First-principles data

crystal	space group	theory	result
Mg6CuGa2	P-62m	r2SCAN	formation energy from the elements -0.12 eV atom⁻¹
lanthanum beryllium thorium nitride (LaBeThN₃)	P2₁/m, No. 11	r2SCAN shifted to the HSE06 gap	refractive index for 589 nm light polarised parallel to the c-axis 2.82; refractive index along a* (λ = 589 nm) 2.91; refractive index n along [010] at λ = 589 nm 3.02
CsAg3SeS	P3m1	r2SCAN+rVV10	energy separation between the two highest valence bands 0.00 eV
Zr6Ru5Pt	Immm	r2SCAN	unscreened Drude plasma frequency ħω_p 3.88 eV; lowest-energy plasmon 11.68 eV; percentage of solar radiation absorbed by an opaque slab 43 %; T_vis of a 10 nm film 27 %; spectral width of the hyperbolic regime 0.00 eV; ⟨ε_2^inter⟩ (800–2500 nm) 37
C₁₈H₁₂AuS₁₂	P1̄, No. 2	r2SCAN+rVV10	bulk modulus (K) 15.8 GPa
rubidium vanadium fluoride (Rb₄VF₆)	R3̄c, No. 167	r2SCAN+U	m_e* 0.56 m0
Cs₂OsO₂F₄	I4/mmm, No. 139	r2SCAN shifted to the HSE06 gap	refractive index at 589 nm (E ⊥ c) 1.56; refractive index for 589 nm light polarised parallel to the c-axis 1.97
rubidium vanadium oxide (Rb₂VO₃)	Cmcm, No. 63	r2SCAN+U	net spin moment 0.17 μB per atom
Y5Fe2Zn	I4/mcm	r2SCAN	electric field gradient V_zz at Fe -4.84 ×10²¹ V/m²; electric field gradient asymmetry η at the iron nucleus 0.44; electric field gradient V_zz at Zn 0.99 ×10²¹ V/m²; electric field gradient asymmetry η at the zinc nucleus 0.32; Zn NQCC (absolute value) 2.93 MHz; highest nuclear quadrupole resonance frequency of zinc 0.861 MHz
C₁₂H₁₇NO₄S	P2₁, No. 4	r2SCAN+rVV10 shifted to the HSE06 gap	refractive index n along [010] at λ = 589 nm 1.64; n (λ = 589 nm, E at 25° to c) 1.72; refractive index at 589 nm in a direction 23° from the a axis 1.78
tantalum nickel sulfide (TaNi₂S₃)	P2₁/m, No. 11	r2SCAN+rVV10	elastic constant C11 49.7 GPa; elastic constant C12 32.5 GPa; elastic constant C13 38.6 GPa; elastic constant C22 143 GPa; elastic constant C23 55.3 GPa; elastic constant C33 124 GPa
zirconium iron silicide (Zr₃FeSi₃)	C2/m, No. 12	r2SCAN	electric field gradient V_zz at Fe 2.10 ×10²¹ V/m²; electric field gradient asymmetry η at the iron nucleus 0.42